First-principles data

Crystal; Space group; System; Method; Remark; Result
Ag1 Au1 Y6 Zn4; I4/mmm; -; LDA; -; "N(E) within ~0.4 eV of E_F 0.806 states/eV per atom; formation energy referenced to the P4/mmm phases of Y3AgZn2 and Y3AuZn2 -1.516 meV/atom"
post-perovskite CaIrO3; -; Ir-site Bi, site fraction 1/6; HSE06; -; N(E) within ~0.4 eV of E_F 0.215 states/eV per atom
Zr2TiAl3; P63/mmc; -; HSE06; -; N(E) within ~0.4 eV of E_F 0.644 states/eV per atom
Sr1 Zn3; C2/m; Zn-site Li (site 3 of 3), site fraction 1/27; r²SCAN; -; N(E) within ~0.4 eV of E_F 0.458 states/eV per atom
La2 Pd5 Zn2; P4/mmm; -; HSEsol; -; N(E) within ~0.4 eV of E_F 0.379 states/eV per atom
Ni6 Sc1 Si6; P6/mmm; Ni-site Pt, 16.7% Pt doping; OFR2; -; N(E) within ~0.4 eV of E_F 0.452 states/eV per atom
2H-TaSe2; P63/mmc; Ta-site Pt, site fraction 1/8; HSE06+D3(BJ); doubtful: the cells may differ in a second way, such as a distortion that only some of them made, so their differences needn't come from the stated change; N(E) within ~0.4 eV of E_F 0.297 states/eV per atom
Al5 Mo1; C2/c; Mo-site Y, site fraction 1/6; LDA; -; N(E) within ~0.4 eV of E_F 0.271 states/eV per atom
F3 Pd1; P321; -; SOGGA; -; N(E) within ~0.4 eV of E_F 0.500 states/eV per atom
Mg2 Pd9 Ta1; P4/mmm; neutral N interstitial defect, simulation box of 24 atoms; HSE06; -; N(E) within ~0.4 eV of E_F 0.365 states/eV per atom
W2TiVO8; Imm2; -; r²SCAN; -; N(E) within ~0.4 eV of E_F 0.474 states/eV per atom
Mn2 Rh3 Sb1; P-3m1; -; rMS-RPBEl; -; "N(E) within ~0.4 eV of E_F 0.418 states/eV per atom; spin polarization P close to the Fermi level 17.83 %; largest local magnetic moment (spin contribution) 3.933 Bohr magnetons"
Cu1 Ga1 Ta4; I422; neutral Ta vacancy, simulation box of 24 atoms; GGA-PBEsol; -; N(E) within ~0.4 eV of E_F 0.782 states/eV per atom
Al3 Hf2 Ni1; P63/mmc; neutral Ni vacancy, simulation box of 36 atoms; r²SCAN; -; N(E) within ~0.4 eV of E_F 0.786 states/eV per atom
Ti4Al3; Cmmm; neutral Al vacancy, 28-atom cell; r²SCAN; -; N(E) within ~0.4 eV of E_F 0.703 states/eV per atom
D022 TiAl3; I4/mmm; V substituting for Al (site 2 of 2), 1 in 27; HSEsol; -; N(E) within ~0.4 eV of E_F 0.370 states/eV per atom